Simulation summary

orthorhombic Na2Mg2CS (Pmm2, No. 25) by PET-OMAD-S (machine-learned potential) => lowest zone-center optical phonon frequency (negative if imaginary) -107.2 1/cm